Computed values

6-cation-layer rutile (P42/mnm) TiO<sub>2</sub>(110) slab in vacuum, 2×1 cell with bare faces: 1 Y substituted for Ti, 1 H_i, 38 Å² cell, dopant layer = outermost cation layer; PBEsol on r2SCAN+rVV10 geometries (remark: the same calculation in r2SCAN+rVV10 missed its lab check); Y segregation energy relative to the slab centre (negative if favourable): -0.523 eV per Y